Aurivillius-phase strontium bismuth tantalate (Cmc2<sub>1</sub>), Er at the Ta position (Er<sub>Ta</sub>); r2SCAN; distance from the Er atom to its nearest neighbour, O (charge 0): 2.12 Å; displacement of the Er atom from the lattice site (charge 0): 0.21 Å; distance from the Er atom to its nearest neighbour, O (charge -2): 2.12 Å; displacement of the Er atom from the lattice site (charge -2): 0.09 Å